DFT results

| crystal | symmetry | system | method | remark | surface energy γ [J/m²] |
|---|---|---|---|---|---|
| D023-ZrGa3 | I4/mmm | (001) surface | LDA | - | 1.49 |
| C15b Laves phase CaMgNi4 | - | (110) facet | r²SCAN | - | 1.52 |
| S1 Te1 Zn2 | R3m, No. 160 | (01-18) facet | r2SCAN+rVV10 | - | 0.43 |
| stannite Cu2HgGeS4 | I-42m | (102) surface | r²SCAN | - | 0.47 |
| Ag2HgSnTeS3 | Cm | (11-1) surface | r2SCAN+rVV10 | perhaps lowered by a distortion | 0.43 |
| Cu1 Fe1 O3 | R-3, No. 148 | (0001) facet | r2SCAN+U | - | 1.17 |
| Hg2 Te5 Tl5 | C2/m, No. 12 | (40-1) facet | r2SCAN+rVV10 | - | 0.35 |
| Mg3Zr2O7 | Cmcm | (111) surface | r²SCAN | perhaps lowered by a distortion | 1.23 |
| Ge4 O9 Sr1 | P321, No. 150 | (11-21) facet | r²SCAN | - | 0.86 |
| C14 MoBe2 | - | (10-11) facet | r2SCAN+rVV10 | - | 3.61 |
| pseudowollastonite-type SrGeO3 | C2/c | (10-1) surface | r²SCAN | - | 0.67 |
| Lu3 Sb2 Se1 | P-3m1, No. 164 | (10-12) facet | r²SCAN | - | 0.58 |
| WC-type NbN | - | (10-11) facet | r²SCAN | - | 3.04 |
| Ge1 Ni1 O6 Te1 | P312, No. 149 | (0001) facet | r2SCAN+U | - | 0.82 |
| Cu3 Ga1 Se4 Tl2 | C222, No. 21 | (010) facet | r2SCAN+rVV10 | may be polar | 0.61 |
| D019 Mn3Ga | - | (0001) facet | r²SCAN | - | 1.39 |